Task: estimate the r2SCAN result for ordered ThGe0.125Si0.875 (Cm).
Answer: calculated band gap E_g 0.00 eV

Q: What does r²SCAN+rVV10 give for CsAg4Cd5 (P4/nmm)?
A: The calculated band gap E_g is 0.00 eV.

Task: estimate the HSE06 result for In2P3N7 (P-421m).
Answer: calculated band gap E_g 2.93 eV

Task: estimate the HSE06 result for K4BeP2 (R-3m).
Answer: calculated band gap E_g 1.83 eV

Q: What does r²SCANh give for TiGe23N32 (C2/m)?
A: The calculated band gap E_g is 2.93 eV.

Q: What does HSE06 give for copper tantalum telluride (Fmm2)?
A: The calculated band gap E_g is 1.57 eV.

Task: estimate the r2SCAN result for Rb2LiInF6 (Fm-3m).
Answer: calculated band gap E_g 6.51 eV

Q: What does GW (G0W0@r²SCAN) give for ZnAl2GeAs4 (Cmc21) (start: r²SCAN)?
A: The calculated band gap E_g is 1.04 eV.